Calculated properties

Q: What does r2SCAN+rVV10 give for Hf0.5Zr0.5O2:(Y,Ta) in the polar Pca2₁ phase, on 6.25% and 6.25% of cation sites respectively ((001) film under -2% biaxial strain, one quasirandom Hf14Zr14Y2Ta2O64 supercell, lowest of the unconstrained polarization-reversal paths found, 32 f.u. reversed)?
A: The saddle-point volume per cation site is 32.88 Å³ and the calculated electronic band gap (at the transition state) is 4.26 eV.

Task: estimate the r2SCAN+rVV10 result for wurtzite ZnO with Na on 4.17% of the cation sites and Al on 4.17% of the cation sites (stress-free, one quasi-random Zn44Na2Al2O48 cell, lowest unconstrained path found for polarization reversal in 48 formula units).
Answer: saddle-point volume per cation site 23.95 Å³, ratio of lattice constants c/a at the transition state 1.611 and calculated electronic band gap (at the transition state) 1.29 eV

Q: What does r2SCAN+rVV10 give for layered hexagonal (held flat) Al0.75Sc0.25N with Si on 6.25% of the cation sites and compensating vacancies on 2.08% of the cation sites (clamped to the wurtzite phase's (0001) plane at 0% biaxial strain, one quasi-random Al32Sc12Si3N48 cell)?
A: The V/N_cation is 20.09 Å³, the c/a is 1.400 and the mean biaxial stress (tension positive) is -24.6 GPa.

Q: What does r2SCAN+rVV10 give for ZrO2 (Pca2₁) ((011) layer, 0% biaxial strain, lowest polarization-inversion path found with no constraint on the path, 32 formula units)?
A: The saddle-point volume per cation site is 34.09 Å³ and the calculated electronic band gap (at the transition state) is 4.72 eV.